Computed values

[HSEsol] Fr2MoOCl5 (100) surface (No. 107), 14.5 Å film: calculated band-gap energy = 2.5 eV
[r²SCAN] Au5Ag, (10-10) film, about 9 Å thick ({11-20} on the underlying hexagonal axes): calculated band-gap energy = 0.0 eV
[LDA] MgCd4Se2Te3 (R3m), (11-20) surface, 6.7 Å film: calculated band-gap energy = 1.7 eV
[r²SCAN] Mg2CdHgSe4 (No. 8): calculated band-gap energy = 1.0 eV
[HSE] Pd2AuZn, (110)-cut slab, about 9 Å thick: calculated band-gap energy = 0.0 eV
[PBEsol+DMFT] Ni2AgCuIn8 (No. 89): calculated band-gap energy = 0.0 eV
[HSE] Hf3B2 (P4/mbm): calculated band-gap energy = 0.0 eV
[HSE] Co2Hf3Si4 (No. 12): calculated band-gap energy = 0.0 eV